{"formula": "reaction Al(CH3)3* → Al(CH3)2* + CH3* on Al-terminated θ-CuAl2(001) precovered with 3.8 (Cp) per nm²", "case": "1.83 nm² cell", "xc": "harmonic transition-state theory on optB88-vdW//rev-vdW-DF2", "remark": "the same calculation in rev-vdW-DF2 missed its lab check on clean surfaces' barriers; the barrier may be far too high, as the path may not begin at the reactant's lowest pose; the surface itself rearranges; the layer rearranges into a higher form than its reference, and a lower one may exist; the search may have missed a lower arrangement of the layer", "log10 of the reaction probability per collision from the gas (300 °C, if the layer doesn't block it)": -12.4}
{"formula": "reaction Ir(C2H4)2(Cp)* → Ir(C2H4)2* + (Cp)* on Ir(211) precovered with 5.5 H per nm²", "case": "1.82 nm² cell", "xc": "harmonic transition-state theory on r2SCAN+rVV10//rev-vdW-DF2", "remark": "the same calculation in rev-vdW-DF2 missed its lab check on clean surfaces' barriers; the barrier may be far too high, as the path may not begin at the reactant's lowest pose; may be too fast, as any rise to the separated fragments isn't counted", "log10 of the reaction probability per collision from the gas (300 °C, if the layer doesn't block it)": 0.0}
{"formula": "surface reaction SiH2I2_ad → SiH2I_ad + I_ad on Si-terminated MoSi2(112) (tetragonal phase) in the presence of 8.1 coadsorbed Cl per nm²", "case": "1.24 nm² cell", "xc": "harmonic transition-state theory on r2SCAN+rVV10//rev-vdW-DF2", "remark": "the same calculation in rev-vdW-DF2 missed its lab check on clean surfaces' barriers; the layer has a lower arrangement that the search missed; the surface itself rearranges; the layer rearranges into a higher form than its reference, and a lower one may exist; may include a further rebuilding of the surface; the barrier may be too low, as DFT didn't follow the whole path", "log10 of the reaction probability per collision from the gas (300 °C, if the layer doesn't block it)": -21.6}
{"formula": "the reaction AlH(CH3)2* → AlH(CH3)* + CH3* on Al-terminated Al3Ti(110) precovered with 8.6 Br per nm²", "case": "1.4 nm² cell", "xc": "harmonic transition-state theory on RPBE//rev-vdW-DF2", "remark": "the layer has a lower arrangement that the search missed; the barrier may be far too high, as the path may not begin at the reactant's lowest pose; the surface itself rearranges; counts from the reactant's rearranged layer; may include a further rebuilding of the surface; only an estimate, as no saddle converged", "log10 of the reaction probability per collision from the gas (300 °C, if the layer doesn't block it)": -23.1}
{"formula": "SiH3Cl* dissociation into SiH3* and Cl* on Si-terminated TaSi2(10-12) with 7.9 preadsorbed Br atoms per nm²", "case": "1.53 nm² cell", "xc": "harmonic transition-state theory on r2SCAN+rVV10//rev-vdW-DF2", "remark": "the same calculation in rev-vdW-DF2 missed its lab check on clean surfaces' barriers; the layer has a lower arrangement that the search missed; the surface itself rearranges; the layer rearranges into a higher form than its reference, and a lower one may exist; may include a further rebuilding of the surface", "log10 of the reaction probability per collision from the gas (300 °C, if the layer doesn't block it)": -20.3}
{"formula": "reaction SiH3N(CH3)2* → N(CH3)2* + SiH3* on Si-terminated CoSi2(111) precovered with 2.7 Me-amd per nm²", "case": "1.49 nm² cell, Me-amd: N,N'-dimethylacetamidinate", "xc": "harmonic transition-state theory on RPBE//rev-vdW-DF2", "remark": "the layer has a lower arrangement that the search missed; the layer rearranges into a higher form than its reference, and a lower one may exist; only an estimate, as no saddle converged; may be too fast, as any rise to the separated fragments isn't counted", "log10 of the reaction probability per collision from the gas (300 °C, if the layer doesn't block it)": -31.3}
{"formula": "dissociation of adsorbed (CH3)3CNH2 into adsorbed CH3C(CH2)(CH3)NH2 and H on CH3-precovered Ru(0001) (5.9 CH3 per nm²)", "case": "1.02 nm² cell", "xc": "harmonic transition-state theory on rev-vdW-DF2", "remark": "this method missed its lab check on clean surfaces' barriers; any barrier to entering the layer is left out; may be too fast, as any rise to the separated fragments isn't counted", "log10 of the reaction probability per collision from the gas (300 °C, if the layer doesn't block it)": -5.1}
{"formula": "the reaction Sc(Me-amd)Cp2* → Sc(cyclo[CCHCHCHCH])(Me-amd)(Cp)* + H* on Al/Sc-terminated Al3Sc(111) precovered with 10.3 Sc per nm²", "case": "2.03 nm² cell, Me-amd: N,N'-dimethylacetamidinate", "xc": "harmonic transition-state theory on RPBE//rev-vdW-DF2", "remark": "the barrier may be far too high, as the path may not begin at the reactant's lowest pose; the surface itself rearranges; the program warned about an electronic state; the barrier may be far too high, as the top wasn't joined to the reactant; no saddle, as the path falls straight to the products; may be too fast, as any rise to the separated fragments isn't counted", "log10 of the reaction probability per collision from the gas (300 °C)": -5.9}
{"formula": "surface reaction Mo(PF3)6_ads → Mo(PF3)5_ads + PF3_ads over Mo(110)", "xc": "harmonic transition-state theory on rev-vdW-DF2", "remark": "this method missed its lab check on barriers; only an estimate, as no saddle converged; a reactant or product has no intact minimum; further bonds break past the saddle", "log10 of the reaction probability per collision from the gas (300 °C)": -10.7}
{"formula": "reaction Si2Cl6* → SiCl2SiCl3* + Cl* on Ni-terminated δ-Ni2Si(100) (axes b < a < c) precovered with 1.9 PF3 per nm²", "case": "1.05 nm² cell", "xc": "harmonic transition-state theory on rev-vdW-DF2", "remark": "this method missed its lab check on clean surfaces' barriers; any barrier to entering the layer is left out; may be too fast, as any rise to the separated fragments isn't counted", "log10 of the reaction probability per collision from the gas (300 °C, if the layer doesn't block it)": -0.1}
{"formula": "reaction Al(C2H5)2(MeCp)* → Al(C2H5)2* + (MeCp)* on Al-terminated D023-ZrAl3(110)", "xc": "harmonic transition-state theory on RPBE//rev-vdW-DF2", "remark": "a reactant or product has no intact minimum", "log10 of the reaction probability per collision from the gas (300 °C)": -9.9}
{"formula": "the reaction SiH4* → SiH3* + H* on Rh(211) precovered with 5.6 Cl per nm²", "case": "1.07 nm² cell", "xc": "harmonic transition-state theory on RPBE//rev-vdW-DF2", "remark": "any barrier to entering the layer is left out; no saddle, as the path falls straight to the products", "log10 of the reaction probability per collision from the gas (300 °C, if the layer doesn't block it)": -6.9}
{"formula": "SiH2N(CH3)2–H bond-breaking step SiH3N(CH3)2* → SiH2N(CH3)2* + H* on Si-terminated NbSi2(10-12) with 3.9 N(CH3)2 nm⁻² preadsorbed", "case": "1.53 nm² cell", "xc": "harmonic transition-state theory on rev-vdW-DF2", "remark": "this method missed its lab check on clean surfaces' barriers; the layer rearranges into a higher form than its reference, and a lower one may exist; getting through the layer probably has a higher barrier; no saddle, as the path falls straight to the products; may be too fast, as any rise to the separated fragments isn't counted", "log10 of the reaction probability per collision from the gas (300 °C, if the layer doesn't block it)": -2.5}
{"formula": "surface reaction IrF6(ads) → IrF5(ads) + F(ads) on Al/Ir-terminated IrAl(110) initially covered with CH3 at 6.8 per nm²", "case": "1.02 nm² cell", "xc": "harmonic transition-state theory on rev-vdW-DF2", "remark": "this method missed its lab check on clean surfaces' barriers; the saddle has no imaginary mode on a rigid slab; any barrier to entering the layer is left out; may be too fast, as any rise to the separated fragments isn't counted", "log10 of the reaction probability per collision from the gas (300 °C, if the layer doesn't block it)": 0.0}
{"formula": "reaction Al(CH3)2Cl* → Al(CH3)Cl* + CH3* on the Al/Co termination of CoAl(110) precovered by CH2CHCH2 at 3.3 per nm²", "case": "0.91 nm² cell", "xc": "harmonic transition-state theory on RPBE//rev-vdW-DF2", "remark": "the barrier may be too high, as the path starts above the reactants' lowest state; the saddle has no imaginary mode on a rigid slab; may be too fast, as any rise to the separated fragments isn't counted", "log10 of the reaction probability per collision from the gas (300 °C, if the layer doesn't block it)": -15.4}
{"formula": "H loss from adsorbed Ni(CH2CHCH2)2 to give Ni(CH2CHCH2)(CH2CHCH)* and H* on the Ni/Si termination of NiSi(111) after preadsorption of 5.2 I atoms nm⁻²", "case": "1.16 nm² cell", "xc": "harmonic transition-state theory on RPBE//rev-vdW-DF2", "remark": "the layer rearranges into a higher form than its reference, and a lower one may exist; may be too fast, as any rise to the separated fragments isn't counted", "log10 of the reaction probability per collision from the gas (300 °C, if the layer doesn't block it)": -31.1}